With DFT-PBEsol, we obtain for Zr substituting for Hf (ZrHf) in MoHfCN [P3m1] (site fraction 1/9) a substitution energy of 0.0 eV.

With r2SCAN+rVV10, we obtain for Fe substituting for Si (FeSi) in ScYSi₂O₇ [C2] (site fraction 1/6) a substitution energy of 6.2 eV.

With DFT-PBEsol, we obtain for substitutional Zn (ZnAu) in Au [I4/mmm] (+1.6% biaxial strain in the (001) plane, 1/27 doping) a substitution energy of -0.5 eV.

Calculations on Bi substituting for Sb (BiSb) in La₄Sb₃ [I-43d] (site fraction 1/12) with DFT (LDA) (remark: doubtful: it includes the strain energy of another functional's geometry) yield a substitution energy of 0.4 eV.

With DFT (LDA), we obtain for Sb substituting for Zn (SbZn) in ordered Cd₀.₅Zn₀.₅Te [R3m] (site fraction 1/7) (remark: doubtful: it includes the strain energy of another functional's geometry) a substitution energy of 2.3 eV.

With DFT-PBEsol, we obtain for Mg substituting for Ga (MgGa) (site 1 of 3) in ordered In₀.₅Ga₁.₅O₃ [R3] (site fraction 1/12) a substitution energy of 0.2 eV.

With DFT-PBEsol, we obtain for Ru substituting for Co (RuCo) in NiCoSi₄ [Pmmn] (site fraction 1/4) a substitution energy of 0.8 eV.

Calculations on Zr substituting for Ca (ZrCa) in Cu₅Ca [P6/mmm] (site fraction 1/6) with DFT-PBEsol yield a substitution energy of 0.5 eV.

Calculations on S substituting for N in In4NPAs2 [P1] (1 in 4) with DFT (LDA) (remark: doubtful: it includes the strain energy of another functional's geometry) yield a substitution energy of -1.6 eV.

Calculations on Mo substituting for Ta in TaV4Cr [F-43m] (1 in 4) with DFT-PBE yield a substitution energy of 0.4 eV.

With SevenNet-l3i5 (machine-learned potential), we obtain for Sb substituting for Si in AlTaCSi [R3m] (1 in 7) (remark: doubtful: it relaxed to a cell whose proportions differ from the given one's by over 8%) a substitution energy of 0.8 eV.

With DFT (LDA), we obtain for C substituting for N in La2NP [R-3m] (under +1% of biaxial strain in the (0001) plane ({111} on the underlying cubic axes), 1 in 7) (remark: doubtful: it includes the strain energy of another functional's geometry) a substitution energy of 4.0 eV.